Calculated properties

[r2SCAN on r2SCAN+rVV10 geometries] Ge(100)-(2×1), with one H on each dimer atom, surface Ge atom (bonded to 3 Ge, and to Hf of the adsorbate; 0.2 Å above the adsorbate-free surface's top heavy atom) beside the adsorbed product of the step Ge-H* + Hf(NMe2)4 → Ge-Hf(NMe2)3* + HNMe2, coverage 0.78 per nm² (remark: the product may have lower forms): ground-state Bader charge of Ge = -0.33 e, final-state partial charge on Ge from Bader analysis, including the charge of the core hole = -0.58 e